{"formula": "Al8Ag7Ni", "sg": "Pm-3m, cubic", "xc": "r2SCAN+rVV10", "remark": "doubtful: the cell and its end members may not have kept one structure", "excess enthalpy over a mechanical mixture of Pm-3m NiAl and Pm-3m AgAl [meV/atom]": 5.672}